Computed values

When inverse Heusler AlMnTi₂ is calculated with DFT (PBEsol), the total magnetic moment per atom is 0.00 μB/atom.
We ran DFT (r2SCAN) on In₂Sr [P6₃/mmc, #194] and found that its total magnetic moment per atom is 0.00 μB/atom.
When Ti9Os3Rh4 [Pm-3m] is calculated with DFT (r2SCAN), the total magnetic moment per atom is 0.00 μB/atom.
When PtCuK₂O₄ [Cmmm, #65] is calculated with DFT (r2SCAN), the total magnetic moment per atom is 0.00 μB/atom.
When Ta₂Ba₄O₉ [P3̄m1, #164] is calculated with hybrid DFT (HSE06), the total magnetic moment per atom is 0.00 μB/atom.
When Hg2ZnF6 [R-3] is calculated with hybrid DFT (HSE06), the total magnetic moment per atom is 0.00 μB/atom.
We ran PBE0 on tetragonal LiBO₂ and found that its total magnetic moment per atom is 0.00 μB/atom.
We ran r2SCAN0 on CsPF₆ [Pa3̄, #205] and found that its total magnetic moment per atom is 0.00 μB/atom.
When BeAg₂SiS₄ [I4̄, #82] is calculated with r2SCANh, the total magnetic moment per atom is 0.00 μB/atom.
When PdSe6I2 [P-1] is calculated with rev-vdW-DF2, the total magnetic moment per atom is 0.00 μB/atom.
When AgScSe2 [R-3m] is calculated with DFT (r2SCAN), the total magnetic moment per atom is 0.00 μB/atom.
When SnCdCs₂Se₄ [I4̄2m, #121] is calculated with HSEsol, the total magnetic moment per atom is 0.00 μB/atom.
When TlMn₂SbTe [I4mm, #107] is calculated with hybrid DFT (HSE06), the total magnetic moment per atom is 0.00 μB/atom.
We ran r2SCAN+U on V₃Ca₂O₇ [P1, #1] and found that its total magnetic moment per atom is 0.42 μB/atom.
We ran r2SCAN+U on Tl2AgNiF5 [P4/mmm] and found that its total magnetic moment per atom is 0.00 μB/atom.
When Ta₄Si₃ [P6/mmm, #191] is calculated with DFT (r2SCAN), the total magnetic moment per atom is 0.00 μB/atom.
We ran r2SCAN+rVV10 on Sr2MnI4F2 [P-4m2] and found that its total magnetic moment per atom is 0.00 μB/atom.
We ran DFT (PBE) on CsCl-type LaZn [Pm-3m] and found that its total magnetic moment per atom is 0.00 μB/atom.
When CaY2H6 [Immm] is calculated with DFT (PBE), the total magnetic moment per atom is 0.00 μB/atom.
We ran DFT (r2SCAN) on Tl₆BaK₂ [P6₃/m, #176] and found that its total magnetic moment per atom is 0.00 μB/atom.
We ran r2SCAN+U on Na3Mn2Cl8 [C2/c] (remark: the magnetic order is undecided) and found that its total magnetic moment per atom is 0.69 μB/atom.
We ran DFT (r2SCAN) on alpha-LiNH₂ [I4̄, #82] and found that its total magnetic moment per atom is 0.00 μB/atom.
We ran r2SCAN+rVV10 on Sr₂Zn₂O₇B₂ [P312, #149] and found that its total magnetic moment per atom is 0.00 μB/atom.
We ran r2SCAN+rVV10 on CdAg₂Br₄ [I4̄, #82] and found that its total magnetic moment per atom is 0.00 μB/atom.
We ran DFT (r2SCAN) on Nb₃N₅ [Cmcm, #63] and found that its total magnetic moment per atom is 0.00 μB/atom.
We ran r2SCAN+rVV10 on K3Ni2Br4Cl3 [Immm] and found that its total magnetic moment per atom is 0.00 μB/atom.
When NiMnO₅As [C2/c, #15] is calculated with DFT (r2SCAN), the total magnetic moment per atom is 0.25 μB/atom.
When Ra2IBr3 [Pmn21] is calculated with r2SCAN+rVV10, the total magnetic moment per atom is 0.00 μB/atom.
When CrFeLi₂O₄ [P2/c, #13] is calculated with r2SCAN+U, the total magnetic moment per atom is 0.00 μB/atom.
We ran DFT (r2SCAN) on CuNi₃ [R3̄m, #166] (remark: the magnetic order is undecided) and found that its total magnetic moment per atom is 0.00 μB/atom.
We ran r2SCAN+rVV10 on NbTa₂I₇ [I4/mmm, #139] and found that its total magnetic moment per atom is 0.00 μB/atom.
When CaGeSe₂ [R3̄m, #166] is calculated with DFT (r2SCAN), the total magnetic moment per atom is 0.00 μB/atom.